Computed values

Ru(0001) slab with H adatoms in threefold fcc sites at full monolayer coverage, Mo atom (in C12H31MoN4, which has no bond to the surface; bonded to 4 N) of reacted Mo(NtBu)2(NMe2)2 (turned into C12H31MoN4 (with H from the slab, with no bond to the surface)), adsorbed at a surface density of 0.63 × 10¹⁴ per cm² | r2SCAN ΔSCF on r2SCAN+rVV10 geometries (remark: not checked against measurements; other products may be lower; less sure for a transition metal in a compound) | initial-state part of the Mo 3d5/2 shift (relative to Mo bonded to 4 N in gaseous Mo(NtBu)2(NMe2)2, after adding the adsorbate-free surface's work function): 2.36 eV